Crystal & Symmetry & Theory & Result \\
\hline
CuGe$_4$O$_{12}$Tb$_2$ & P$\bar{1}$, triclinic & DFT-r2SCAN & elastic stiffness constant C$_{44}$ 44.5 GPa; elastic stiffness constant C$_{55}$ 55.7 GPa; elastic stiffness constant C$_{66}$ 48.5 GPa; elastic stiffness constant C$_{14}$ -10.7 GPa; elastic stiffness constant C$_{15}$ -2.1 GPa; elastic stiffness constant C$_{16}$ -12.3 GPa \\
Y$_2$Ge$_2$O$_7$ (yttrium pyrogermanate) & C2/m, monoclinic & DFT-r2SCAN & elastic stiffness constant C$_{44}$ 62.0 GPa; elastic stiffness constant C$_{55}$ 67.2 GPa; elastic stiffness constant C$_{66}$ 47.8 GPa; elastic stiffness constant C$_{15}$ -12.1 GPa; elastic stiffness constant C$_{25}$ 37.0 GPa; elastic stiffness constant C$_{35}$ 13.7 GPa \\